{"compound": "ordered Cd0.75Hg0.25S0.5Te0.5", "space_group": "P3m1", "system": "(11-20) slab, 6.5-Å-thick slab", "method": "HSE06", "surface energy per unit area [J m⁻²]": 0.2}